Simulation summary

Calculations on a nickel dopant on a niobium site (Ni$_\text{Nb}$) in B-Nb$_{2}$O$_{5}$ [C2/c, no. 15] with r2SCAN meta-GGA (remark: this charge state isn't settled) yield a nearest-neighbour Ni–O distance, charge state -3 of 1.95 Å and a magnitude of the Ni displacement from its lattice site for defect charge -3 of 0.18 Å.